Simulation summary

Ni8PtGa18S36 (C2/m)
functional: r²SCAN+rVV10
formation energy per atom: -0.72 eV atom⁻¹

Ir₂Te₃Se₃ (No. 31)
functional: r²SCAN+rVV10
formation energy per atom: -0.32 eV atom⁻¹